| formula | space group | case | theory | remark | result |
|---|---|---|---|---|---|
| C54 titanium disilicide | - | - | PW91 | doubtful: the average over energy may be far from the value at the Fermi level itself, and can even change the other way | electronic DOS in a window of about ±0.2 eV centered on the Fermi energy 0.372 states/eV per atom |
| L12 Ru3Nb | - | under 5 GPa pressure | r²SCAN+rVV10 | - | electronic DOS in a window of about ±0.2 eV centered on the Fermi energy 1.019 states/eV per atom; average Fermi velocity 5.297 10⁵ m/s |
| SnSbF | P-6m2 | at 2 GPa | r²SCAN+rVV10 | - | electronic DOS in a window of about ±0.2 eV centered on the Fermi energy 0.421 states/eV per atom; average Fermi velocity 7.743 10⁵ m/s |
| MnV3NbTa | R3m | under biaxial strain of +2% in the (0001) plane, other dimensions fixed | WC | - | electronic DOS in a window of about ±0.2 eV centered on the Fermi energy 0.520 states/eV per atom |
| Cd | Fm-3m | - | r²SCAN | - | electronic DOS in a window of about ±0.2 eV centered on the Fermi energy 0.350 states/eV per atom; C11 80.13 GPa; C12 41.52 GPa; C44 -4.57 GPa |
| Ga2AgHf | P4/mmm | under biaxial strain of -3% in the (001) plane | GGA-PBE | - | electronic DOS in a window of about ±0.2 eV centered on the Fermi energy 0.332 states/eV per atom; average Fermi velocity 7.030 10⁵ m/s; mean in-plane stress (negative in compression) -5.942 GPa |
| NbZrHfN3 | I4mm | under biaxial strain of -1% in the (110) plane | r²SCAN | doubtful: the average over energy may be far from the value at the Fermi level itself, and can even change the other way | electronic DOS in a window of about ±0.2 eV centered on the Fermi energy 0.311 states/eV per atom |
| Ti | P6/mmm | - | DFT-LDA | - | electronic DOS in a window of about ±0.2 eV centered on the Fermi energy 1.034 states/eV per atom; average Fermi velocity 2.222 10⁵ m/s |